Simulation summary

- ZrPd5Ge (P4/mmm): r²SCAN net magnetic moment 0.00 μB/atom
- orthorhombic Nb₃N (Pnma): r²SCAN adsorption energy of H by r2SCAN -1.20 eV